Simulation summary

At the r2SCAN meta-GGA level, a phosphorus-on-germanium substitution in La6SiGe2Se3 [P-1] (1 in 6) shows a cell length a of 4.386 Å, a b-axis length of 8.788 Å, a length of lattice vector c of 9.825 Å, a ⟨d⟩ from the doped site to its 6 NNs of 3.040 Å and a change in average atomic volume of -0.646 %. At the r2SCAN meta-GGA level, Sn4AuK3 [Pmmn] shows a cell length a of 7.065 Å, a b-axis length of 12.54 Å and a length of lattice vector c of 6.582 Å. According to r2SCAN meta-GGA, a gallium-on-boron substitution in Pt6Sr2BSb [R-3m] (1 in 4) has a cell length a of 6.177 Å, a length of lattice vector c of 18.35 Å, a ⟨d⟩ from the doped site to its 6 NNs of 2.448 Å and a change in average atomic volume of 3.720 %. According to r2SCAN meta-GGA, a vanadium-on-copper substitution in wurtzite-stannite HgCu2SiS4 (1 in 8) has a cell length a of 7.667 Å, a b-axis length of 6.401 Å, a length of lattice vector c of 6.340 Å, a ⟨d⟩ from the doped site to its 4 NNs of 2.444 Å and a change in average atomic volume of 1.088 %.